Computed values

[RPBE//rev-vdW-DF2] reaction Co(cyclo[C(CHCH3)CHCHCHCH])(EtCp)* → Co(EtCp)* + cyclo[C(CHCH3)CHCHCHCH]* on Co/Si-terminated CoSi2(110) (remark: this method puts whole depositions too far uphill): reaction energy relative to isolated adsorbed species, without coadsorbate interactions = -2.22 eV
[HSE06 hybrid DFT] o-HfO2 (Pca21, no. 29), pair made of a substitutional Zr impurity at the Hf site and a substitutional Ti impurity at the Hf site, charge +1, spin 1/2, about C1 symmetry, nucleus: Ti with 7 O at 1.88 to 2.27 Å, part of the defect, 2.15 Å from the atom with the most spin (remark: not checked against measurements; a lower, rearranged state exists; the electron may be partly the host's own): e²qQ/h of ⁴⁷Ti = 30.7 MHz, η_EFG = 0.89
[r2SCAN meta-GGA] GaAs (F-43m, no. 216), Ge_Ga at the As core of the 30° Shockley partial dislocation, Burgers vector 1/6⟨112⟩, line along ⟨110⟩, glide plane (111), core structure: glide set, with its core atoms paired along the line, one defect per 16.0 Å of line (remark: this method missed its lab check in Si; only the best place tried, as it's hardly bound or is repelled; includes the potential of a charged line, which depends on the cell): defect–dislocation binding energy for q = +1, positive for attraction = 0.01 eV
[rev-vdW-DF2] Mo(NH2)(PF3)2* → Mo(PF3)2* + NH2* on the Mo/N-terminated β-Mo2N(001) surface: Mo-N bond length in the transition state (breaking bond) = 3.02 Å, TS imaginary mode frequency with a frozen slab (absolute value) = 204 cm⁻¹, net Bader charge of the adsorbate at the transition state = -1.00 e, zero-point energy contribution to the forward activation barrier = -0.07 eV